DFT results

- reaction Ir(hfac)(CO)2* → Ir(CO)2* + hfac* on Ir(111) precovered with 7.4 Si per nm², 1.61 nm² cell, hfac: hexafluoroacetylacetonate: rev-vdW-DF2 (remark: this method missed its lab check on clean surfaces' barriers; only an estimate, as no saddle converged; the clean surface's value is doubtful) energy of the transition state less that on the clean surface, both relative to the gas -0.01 eV
- (CH3)2NNH2* → N(CH3)2* + NH2* on the Rh(111) surface with 1.9 (EtCp) nm⁻² preadsorbed, 1.57 nm² cell: optB88-vdW//rev-vdW-DF2 (remark: the same calculation in rev-vdW-DF2 missed its lab check on clean surfaces' barriers; the clean surface's cell may differ in width) energy of the transition state less that on the clean surface, both relative to the gas 0.40 eV
- reaction Ru(Me-amd)2(CO)2* → Ru(CH3NC(CH3)NCH2)(Me-amd)(CO)2* + H* on Ru(0001) precovered with 5.7 CO per nm², 1.59 nm² cell, Me-amd: N,N'-dimethylacetamidinate: rev-vdW-DF2 (remark: this method missed its lab check on clean surfaces' barriers; the clean surface was searched harder than the layer) energy of the transition state less that on the clean surface, both relative to the gas 0.28 eV
- conversion of adsorbed 1,3-cyclohexadiene into cyclo[CH2CHCHCHCHCH]* and H* on Mo(110) precovered with 10.7 CO/nm², 1.12 nm² cell, chd: 1,3-cyclohexadiene: optB88-vdW//rev-vdW-DF2 (remark: the same calculation in rev-vdW-DF2 missed its lab check on clean surfaces' barriers; it binds differently on the clean surface) energy of the transition state less that on the clean surface, both relative to the gas 2.61 eV